Computed values

AgLi4Br5 [P3m1] by r2SCAN+rVV10 => V/N 25.5 Å3/atom
Ti6IrZn [Pm-3] by r²SCAN => V/N 15.9 Å3/atom
Ag2K3F6 [I4/mmm] by r²SCAN => V/N 17.6 Å3/atom
BiAg5Te4 [Pmmn] by r2SCAN+rVV10 => V/N 25.9 Å3/atom
Ni4MgP2 [R-3m] by r²SCAN => V/N 12.5 Å3/atom
AcTb3S6 [P21/m] by r2SCAN+rVV10 => V/N 24.6 Å3/atom
HoTl2KCl6 [R-3] by r2SCAN+rVV10 => V/N 31.2 Å3/atom
PaBr4F [I4/m] by r2SCAN+rVV10 => V/N 32.5 Å3/atom